Simulation summary

compound  space group  system  method  maximum host-atom displacement [angstrom]
CdZn5S6  P3m1  neutral Li interstitial, 36-atom cell  PBE  0.105
PZT 50/50 (Pb2ZrTiO6)  P4mm, #99  Zr_i^{0}, 30-atom host supercell  PBE  1.855
Sn  P63/mmc  neutral Sn interstitial, 32-atom cell  PBEsol  2.142
ordered Ga0.75Al0.25As  Amm2, #38  As_i^{0}, 32-atom host supercell  PBEsol  1.350
θ-tantalum nitride  P-6m2, #187  O_i^{0}, 36-atom host supercell  PBE  0.159
Sn4ZrHfS8Se4  P1, #1  Sn_i^{0}, 36-atom host supercell  r2SCAN+D3(BJ)  0.344
Sc3In4GaBAl3N12  P3, #143  Li_i^{0}, 24-atom host supercell  PBEsol  0.225
B-type scandium oxide  -  O_i^{0}, 30-atom host supercell  PBE  0.702
Zn2MgS3  P3m1, #156  S_i^{0}, 24-atom host supercell  PBEsol  0.936
2H graphite (carbon)  -  C_i^{0}, 48-atom host supercell  rev-vdW-DF2  0.763
GaNaK2P2  C2/c, #15  Ga_P^{0}, 24-atom host supercell  PBE  0.156
rocksalt yttrium antimonide  -  Li_i^{0}, 32-atom host supercell  PBEsol  0.189
Cu7AgO4  P2/m, #10  Ag_i^{0}, 24-atom host supercell  PBEsol  1.229
AlGa2P2As  P3m1, #156  Ga_i^{0}, 24-atom host supercell  PBE  0.231
ordered Sn0.5Ge0.5O2  P-42_1m, #113  H_i^{0}, 24-atom host supercell  PBEsol  0.354
TaTiSr2O6  P4/mmm, #123  H_i^{0}, 30-atom host supercell  r²SCAN  0.227